Simulation summary

DFT-r2SCAN gives the Sc-Mg-Pt-Zn compound Sc₂MgPt₄Zn (R3̄m) an interband contribution to ε_2 at 0.5 eV of 90, an interband contribution to ε_2 at 0.75 eV of 36, an interband contribution to ε_2 at 1 eV of 12, an interband contribution to ε_2 at 1.25 eV of 7.8, an interband contribution to ε_2 at 1.5 eV of 7.5 and an interband contribution to ε_2 at 2 eV of 4.5.
DFT-r2SCAN predicts that SrMgPd₂Ge₂ (strontium magnesium palladium germanide) (P3̄m1) has an interband contribution to ε_2 at 0.5 eV of 19, an interband contribution to ε_2 at 0.75 eV of 33, an interband contribution to ε_2 at 1 eV of 23, an interband contribution to ε_2 at 1.25 eV of 15, an interband contribution to ε_2 at 1.5 eV of 11 and an interband contribution to ε_2 at 2 eV of 11.
DFT-r2SCAN gives Cr5Rh (P4/mmm) an interband contribution to ε_2 at 0.5 eV of 33, an interband contribution to ε_2 at 0.75 eV of 21, an interband contribution to ε_2 at 1 eV of 23, an interband contribution to ε_2 at 1.25 eV of 27, an interband contribution to ε_2 at 1.5 eV of 33 and an interband contribution to ε_2 at 2 eV of 26.
DFT-r2SCAN predicts that La2ZnSn (P4/mmm) has an interband contribution to ε_2 at 3 eV of 11 and an interband contribution to ε_2 at 5 eV of 8.0.